DFT results

transition-state theory on r2SCAN+rVV10 run on clean Mo(110), reaction [C5H13O2Si]* + Hf(NMe2)4 → NMe2* + [C5H13O2Si]Hf(NMe2)3* (Hf(NMe2)4 = tetrakis(dimethylamido)hafnium) at a full inhibitor layer of trimethoxy(propyl)silane (bound by Si(nPr)(OMe)3 → SiC5H13O2* + CH2O* + ½ H2; 2.0 per nm²), at a gas pressure of 10 Pa, in a 1.54 nm² simulation cell (remark: not checked against measurements; an unconfirmed saddle; with estimated vibrations) finished: log10(A / s⁻¹) for the reaction from the adsorbed state at 250 °C = 9.1, common logarithm of the forward reaction rate coefficient (per second, from the adsorbed state) at 250 °C = -12.1